[PBEsol+D3(BJ)] InGaAl2O6 (Cm, monoclinic) (remark: doubtful: it includes the strain energy of another functional's geometry): formation energy = -2.31 eV per atom
[DFT-LDA] LaPd2Sb2 (P4/nmm, tetragonal): formation energy = -0.91 eV per atom
[PET-OMAD-S (machine-learned potential)] Au2In3Sn (R3m): formation energy = -0.22 eV per atom
[DFT-LDA] NaAgPtH4 (I-4m2, tetragonal): formation energy = -0.19 eV per atom
[r2SCAN+D3(BJ)] K3NaSe2O6 (P-3, trigonal): formation energy = -1.66 eV per atom
[DFT (PBEsol)] Ag5AuIn2 (C222, orthorhombic): formation energy = -0.09 eV per atom
[DFT (PBEsol)] Fe2GaO4 (Fd-3m): formation energy = -1.45 eV per atom
[r2SCAN meta-GGA] Si2CGe (P3m1): formation energy = 0.32 eV per atom
[DFT (PBEsol)] HgZnSSe (R3m, rhombohedral): formation energy = -0.46 eV per atom
[DFT (PBEsol)] LaScTaNbO8 (C2, monoclinic) (remark: doubtful: it includes the strain energy of another functional's geometry): formation energy = -3.18 eV per atom
[DFT (PBE)] Sn2ReWS8, ultrathin sheet: formation energy = -0.26 eV per atom
[WC] HfCoNiSi2 (C2/m): formation energy = -0.78 eV per atom
[MACE-MPA-0 (machine-learned potential)] FePd (P-6m2, hexagonal): formation energy = 0.00 eV per atom
[vdW-DF-cx] SnPtS2Se2 (Pm), sheet, 1 layer (remark: doubtful: it includes the strain energy of another functional's geometry): formation energy = -0.37 eV per atom
[PBE+D3(BJ)] Pt5S5Se3Te2 (Cm, monoclinic): formation energy = -0.38 eV per atom
[PET-OMAD-S (machine-learned potential)] LaY (R3m, rhombohedral): formation energy = 0.05 eV per atom
[SevenNet-0 (machine-learned potential)] HfNb3O8 (C222, orthorhombic): formation energy = -2.69 eV per atom
[DFT (PBEsol)] TiVSi4 (F222, orthorhombic): formation energy = -0.62 eV per atom
[r2SCAN+rVV10] PbSnO2 (Pmma, orthorhombic), ultrathin sheet, 1 layer thick: formation energy = -1.30 eV per atom
[MACE-MPA-0 (machine-learned potential)] Cd2In2AlGaO8 (R3m): formation energy = -1.84 eV per atom
[optB86b-vdW] BiSbSeTe2 (C2/m, monoclinic) (remark: doubtful: it includes the strain energy of another functional's geometry): formation energy = -0.24 eV per atom
[SevenNet-l3i5 (machine-learned potential)] YVSi2 (Pmc2_1, orthorhombic): formation energy = -0.43 eV per atom
[DFT-LDA] In2GaB3N6 (P-6, hexagonal) (remark: doubtful: it includes the strain energy of another functional's geometry): formation energy = -0.42 eV per atom
[PET-MAD-S 1.6+D3(BJ) (machine-learned potential)] Al5InP4As2 (Cm, monoclinic): formation energy = -0.60 eV per atom